Calculated properties

Task: estimate the MACE-MPA-0 (machine-learned potential) result for the thortveitite-type cadmium pyroarsenate (110) surface (C2/m, monoclinic) (5.6 Å film).
Answer: E_surf 0.45 J m-2

Task: estimate the SevenNet-l3i5 (machine-learned potential) result for Ca2Ir2SO5 (Cm, monoclinic).
Answer: polycrystalline transverse sound velocity 2.642 km/s and Debye temperature from elastic constants 377.7 K